Na2UTeO7 [Ama2] / AMSET without the carriers' screening of phonons (r2SCAN's bands fitted to HSE06's, with spin-orbit coupling) / electron mobility at 900 K (AMSET) 0.0 cm²/(V s) / n-type PF_max at 900 K calculated with AMSET 0.2 μW/(cm K²) / AMSET-predicted Seebeck coefficient α at 900 K for 10¹⁹ cm⁻³ electron doping -613 μV/K / ZT at optimal n-type doping (T = 900 K, assumed κ_L) 0.02 / AMSET-calculated n-type mobility at 900 K along the axis with the second-highest mobility 0.0 cm²/(V s) / Fröhlich scattering rate for electrons in the pristine material at 900 K 364.0 per ps
B2 C1 S1 [I-42d] / AMSET without the carriers' screening of phonons (r2SCAN's bands fitted to HSE06's, with spin-orbit coupling) / electron mobility at 900 K (AMSET) 86 cm²/(V s) / n-type PF_max at 900 K calculated with AMSET 37.5 μW/(cm K²) / AMSET-predicted Seebeck coefficient α at 900 K for 10¹⁹ cm⁻³ electron doping -411 μV/K / ZT at optimal n-type doping (T = 900 K, assumed κ_L) 1.52 / AMSET-calculated n-type mobility at 900 K along the axis with the second-highest mobility 124 cm²/(V s) / Fröhlich scattering rate for electrons in the pristine material at 900 K 30.6 per ps